hybrid DFT (HSE06) run on Ga1 N1, Ru atom occupying a Ga lattice site, charge -1, spin 2, about Cs symmetry, nucleus: Ga with 4 N at 1.95 Å, 5.22 Å from the atom with the most spin (remark: the ground state is unsure) finished: quadrupole coupling eQVzz/h of ⁶⁹Ga = -0.61 MHz, net spin on the atom (in its Voronoi cell) = 0.003 electrons, net s spin on the atom (in its PAW sphere) = 0.001 electrons, net p spin on the atom (in its PAW sphere) = 0.002 electrons